Simulation summary

AM05 predicts that B4P3As [I-42m] (remark: doubtful) has an effective mass of electrons of 0.30 m_e.
LAK gives Bi2ScS4Cl [C2/m] (remark: doubtful: the result may have an error that comes from the set-up or the analysis) an effective mass of electrons of 0.47 m_e.